{"compound": "MgRh2Zn3Si2", "space_group": "P3m1", "system": "Bi_{Si} (site 1 of 2), 1 in 8", "method": "r2SCAN", "substitution energy [eV]": 2.1}
{"compound": "Hf2ZrTaS8", "space_group": "Cm", "system": "N_{S} (site 6 of 8), 1 in 16", "method": "OFR2", "remark": "doubtful: it includes the strain energy of another functional's geometry", "substitution energy [eV]": 0.2}
{"compound": "AgP2VS6", "system": "Mg_{P} in a sheet, 1 in 4", "method": "r2SCAN+D3(BJ)-ATM", "remark": "not the ground state", "substitution energy [eV]": 0.7}
{"compound": "Ga4P2AsSb", "space_group": "P222_1", "system": "Te_{As}, 1 in 4", "method": "MACE-MPA-0 (machine-learned potential)", "substitution energy [eV]": 0.1}
{"compound": "Sr2Bi2O5", "space_group": "Pnma", "system": "Cd_{Bi} (site 2 of 2), 1 in 8", "method": "r2SCAN+D3(BJ)-ATM", "substitution energy [eV]": 2.5}
{"compound": "MgY2N", "space_group": "P63/mmc", "system": "Cd substituting for Mg, 1 in 8", "method": "r2SCAN", "substitution energy [eV]": -0.4}
{"compound": "Pd4NiCuSn2", "space_group": "Pmmm", "system": "Ag_{Ni}, 1 in 4", "method": "PBEsol", "substitution energy [eV]": 0.6}
{"compound": "InVSe2", "space_group": "P-6m2", "system": "Zn_{In}, 1 in 9", "method": "MACE-MPA-0 (machine-learned potential)", "substitution energy [eV]": 0.5}
{"compound": "Ge2Sb4Se3Te5", "space_group": "Cm", "system": "As substituting for Te (site 5 of 5), 1 in 15", "method": "vdW-DF-cx", "remark": "doubtful: it includes the strain energy of another functional's geometry", "substitution energy [eV]": 0.3}
{"compound": "SnS2", "space_group": "I41/amd", "system": "Re substituting for Sn, 1 in 8", "method": "PBEsol", "substitution energy [eV]": 0.8}
{"compound": "c-In2O3", "system": "Bi_{In} (site 1 of 2), 1 in 16", "method": "r2SCAN+rVV10", "substitution energy [eV]": 2.0}
{"compound": "Si4C3Ge", "space_group": "Pmm2", "system": "N_{C} (site 2 of 2), 1 in 12", "method": "LDA", "remark": "doubtful: it includes the strain energy of another functional's geometry", "substitution energy [eV]": -1.8}
{"compound": "Co5Sn7", "space_group": "I4mm", "system": "Ru substituting for Co (9-fold site), 1 in 15", "method": "PBEsol", "substitution energy [eV]": 0.2}
{"compound": "CuBC4N4", "space_group": "P-43m", "system": "Al_{N}, 1 in 16", "method": "HSE06", "substitution energy [eV]": 4.5}
{"compound": "Ca5Ge3H", "space_group": "Fmmm", "system": "Si_{Ge} (9-fold site), 1 in 12", "method": "LDA", "substitution energy [eV]": 0.4}
{"compound": "Bi3TeS2", "space_group": "P-3m1", "system": "P substituting for S (6-fold site), 1 in 12", "method": "LDA", "remark": "doubtful: it includes the strain energy of another functional's geometry", "substitution energy [eV]": 1.1}